DFT results

According to DFT (r2SCAN), PdSeSr2 (I41/amd, #141) has a net magnetic moment μ of 0.00 μ_B/atom.
According to r2SCAN+rVV10, TlAg3F6 (P21/c) has a calculated band gap Eg of 0.43 eV.
According to r2SCAN+rVV10, As5Ba2KMgMn4 (P4mm, #99) has a net magnetic moment μ of 0.00 μ_B/atom.
According to r2SCAN+rVV10, Ba2CeN2 (P4/nmm, #129) has a mean atomic volume of 27.4 Å^3/atom.
According to DFT (r2SCAN), Sr3La2Co4FeO15 (R3m) has a formation energy per atom of -2.27 eV/atom.
At the DFT (r2SCAN) level, AuLaO (P4/nmm, #129) shows a formation energy per atom of -2.40 eV/atom.
At the HSEsol level, orthorhombic perovskite calcium hafnate shows a net magnetic moment μ of 0.00 μ_B/atom.
According to DFT (r2SCAN), Mn2Si (I4/mmm, #139) has a formation energy per atom of -0.20 eV/atom.
At the hybrid DFT (HSE06) level, Lu6WO12 (R-3) shows a calculated direct band gap of 4.59 eV, a density of 9.68 g cm⁻³ and an energy relative to the most stable decomposition products of -8 meV atom⁻¹.
At the r2SCAN+rVV10 level, CaMgSeTe (P63mc, #186) shows an incompressibility of 52 GPa.
At the DFT (r2SCAN) level, GeMo2N (P-6m2, #187) shows a density of 9.09 g cm⁻³, a cohesion energy of 5.13 eV/atom and a DOS at EF of 0.696 per eV per atom.
At the r2SCAN, of the electrons alone, at long wavelengths level, Tl2W2O7 (P21/c) shows a birefringence magnitude of 0.159 and an index of refraction of 2.245.